Q: What does PBE give for In2GaNAs2 in Imm2?
A: The volume is 22.4 Å³ per atom.

Task: estimate the LDA result for Mg₁₈Te₁₇S in #160.
Answer: theoretical widest gap near the Fermi level 2.148 eV and theoretical gap between filled and empty levels 2.148 eV

Task: estimate the r2SCAN+D3(BJ) result for a sheet of BiSbSeTe2 in P21/m (2 layers).
Answer: cleavage energy 0.31 J/m²

Task: estimate the r2SCAN+D3(BJ)-ATM result for a neutral vacant aluminum site (next to 2 As and 2 P) in In₂Al₂P₃As in #38 (32-atom supercell, elemental reference states).
Answer: defect formation energy 4.81 eV

Task: estimate the PBEsol result for Ga substituting for Si (site 3 of 10) in Ge2Si5 in R3m (1 in 30).
Answer: lattice constant a 3.901 Å, lattice constant c 66.73 Å, mean distance from the doped site to its 4 nearest neighbours 2.407 Å and change in volume per atom 0.397 %

Task: estimate the PBE+D2 result for tin monoxide in #59 (at a (100) biaxial strain of -1.6%) (remark: doubtful).
Answer: density of states within about 0.4 eV of the Fermi level 0.045 states/eV per atom

Task: estimate the PBE result for HfSnSi₂O₈ in #1.
Answer: hole mass (harmonic mean over directions) 1.775 m_e and energy of mixing from SnSiO4 and HfSiO4 in the C2 structure 10.34 meV/atom

Task: estimate the PBEsol result for GaAlN₂ (gallium aluminum nitride) in #26.
Answer: theoretical widest gap near the Fermi level 2.961 eV and theoretical gap between filled and empty levels 2.961 eV